DFT results

Crystal  System  Method  Remark  Hill bulk modulus [GPa]  Hill shear modulus [GPa]
polar o-Hf0.5Zr0.5O2 co-doped on the cation sublattice with Ca (6.25%) and Ta (12.5%)  cell and ions relaxed to zero stress, single Hf13Zr13Ta4Ca2O64 SQS cell  HSE06  not checked against measurements  193  104
tetragonal (P42/nmc) Hf0.5Zr0.5O2 with Sc on 9.38% of the cation sites and V on 9.38% of the cation sites  stress-free, one quasi-random Hf13Zr13Sc3V3O64 cell  r²SCAN+rVV10  not checked against measurements; the tetragonal cell is distorted, and is tetragonal only on average  180  37
monoclinic (P21/c) ZrO2 with La on 3.12% of the cation sites, Sc on 3.12% of the cation sites and compensating vacancies on 1.56% of the O sites  stress-free, one quasi-random Zr30LaScO63 cell  r²SCAN+rVV10  not checked against measurements  162  88
polar orthorhombic ZrO2 (space group 29) with cation-site Tb at 18.8% and compensating O vacancies on 4.69% of the O sublattice  cell and ions relaxed to zero stress, single Zr26Tb6O61 SQS cell  r2SCAN  not checked against measurements; the polar phase is strongly distorted; a more distorted form of the stress-free polar phase is lower  189  79
aluminum- and chlorine-doped tetragonal ZrO2 (space group P42/nmc) with Al on 6.25% of the cation sites and Cl on 3.12% of the anion sites  cell and ions relaxed to zero stress, single Zr30Al2O62Cl2 SQS cell  r²SCAN+rVV10  not checked against measurements  175  53
polar orthorhombic (Pca21) HfO2 with Ca on 6.25% of the cation sites and Ta on 12.5% of the cation sites  stress-free, one quasi-random Hf26Ta4Ca2O64 cell  r2SCAN  not checked against measurements; the atoms moved further after the cell was relaxed, which leaves some stress  202  108
polar o-HfO2 co-doped on the cation sublattice with Y (3.12%) and P (3.12%)  cell and ions relaxed to zero stress, single Hf30YPO64 SQS cell  r2SCAN  not checked against measurements  201  103
polar orthorhombic (Pca21) Hf0.5Zr0.5O2 with Ga on 6.25% of the cation sites and P on 6.25% of the cation sites  stress-free, one quasi-random Hf14Zr14Ga2P2O64 cell  LDA  not checked against measurements  199  88
monoclinic ZrO2, space group P21/c, with Ba on 3.12% and Mo on 3.12% of cation sites  cell and ions relaxed to zero stress, single Zr30BaMoO64 SQS cell  r²SCAN+rVV10  not checked against measurements  152  88
tetragonal (P42/nmc) HfO2 co-doped with Al on 6.25% and Gd on 6.25% of the cation sites, with compensating vacancies on 3.12% of the O sites  cell and ions relaxed to zero stress, single Hf28Al2Gd2O62 SQS cell  r²SCAN+rVV10  not checked against measurements; the tetragonal cell is distorted, and is tetragonal only on average  218  79
polar o-Hf0.5Zr0.5O2 co-doped on the cation sublattice with Ba (3.12%) and Ta (6.25%)  cell and ions relaxed to zero stress, single Zr15Hf14Ta2BaO64 SQS cell  r²SCAN+rVV10  not checked against measurements  205  107
tetragonal P42/nmc HfO2 with Al and P substituting 3.12% and 3.12% of the cations, respectively  cell and ions relaxed to zero stress, single Hf30AlPO64 SQS cell  r²SCAN+rVV10  not checked against measurements; the tetragonal cell is distorted, and is tetragonal only on average  219  53
monoclinic (P21/c) HfO2 with Al on 6.25% of the cation sites and H on 3.12% of the anion sites  stress-free, one quasi-random Hf30Al2O62H2 cell  r²SCAN+rVV10  not checked against measurements  203  98
polar o-Hf0.5Zr0.5O2 co-doped on the cation sublattice with Mg (6.25%) and Nb (12.5%)  cell and ions relaxed to zero stress, single Hf13Zr13Nb4Mg2O64 SQS cell  r2SCAN  not checked against measurements  188  102
polar o-Hf0.5Zr0.5O2 co-doped on the cation sublattice with Si (3.12%) and Ce (3.12%)  cell and ions relaxed to zero stress, single Hf15Zr15SiCeO64 SQS cell  HSE06  not checked against measurements  208  106
tetragonal (P42/nmc) HfO2 with Sr on 6.25% of the cation sites and Ta on 12.5% of the cation sites  stress-free, one quasi-random Hf26Ta4Sr2O64 cell  r²SCAN+rVV10  not checked against measurements; the tetragonal cell is distorted, and is tetragonal only on average  231  82